DFT results

orthorhombic Al3GaP2N2 [Cmc2_1, no. 36]
functional: revPBE+D3(BJ)
remark: doubtful: it includes the strain energy of another functional's geometry
excess enthalpy over a mechanical mixture of P63mc Al3GaN4 and P63mc Al3GaP4: 155.4 meV/atom